Compound, Case, Method, Remark, Binding energy (positive if bound) relative to 2 separate atoms of interstitial H 7.9 Å into the Si (Fermi level at the VBM of Si) [eV], Binding energy (positive if bound) relative to 2 separate atoms of interstitial H 7.9 Å into the Si (Fermi level at mid-gap of Si) [eV]
a Si vacancy with added 2 H near the interface of HfO2 on Si(001), "3.1 Å into the Si from interface 1, the upper (001) face of Si against HfO2", r2SCAN, one site in one model; includes a wider rearrangement of the stack; its rebonding leaves an atom further out short of a bond; not checked against measurements, 2.60, 4.11